{"compound": "monoclinic ZrO₂", "system": "O-O pair (Oᵢ–Oᵢ), in its lowest form at each charge", "method": "HSE06", "remark": "the supercell may bias an open shell's anisotropy; not checked against measurements", "lowest of the three principal elastic dipole components, charge +1, Fermi level pinned to the VBM (positive = lattice dilation) [eV]": 6.0, "second-largest principal value of the elastic dipole tensor P_ij at q = +1 with the Fermi level at the valence band edge (positive sign for expansion) [eV]": 13.6, "highest elastic dipole principal value for the defect with charge +1, Fermi level at the top of the valence band (expansion positive) [eV]": 15.6}
{"compound": "zinc-blende GaP", "space_group": "F-43m", "system": "Si on Ga's site next to a vacancy of P, in its lowest form at each charge", "method": "DD-r2SCAN", "remark": "not checked against measurements", "lowest principal elastic dipole moment at charge 0 (positive sign: defect expands the lattice) [eV]": -18.6, "intermediate eigenvalue of the elastic dipole tensor in charge state 0 (positive for lattice expansion) [eV]": -8.0, "maximum eigenvalue of the elastic dipole tensor P_ij for q = 0 (positive = expansive) [eV]": 2.0}